First-principles data

monoclinic C12H6N2S4 (P21/c, No. 14)
functional: r²SCAN+rVV10
electron effective mass m*: 7.90 m₀

orthorhombic Ba2MnN3 (Cmce, No. 64)
functional: r2SCAN
electron effective mass m*: 1.80 m₀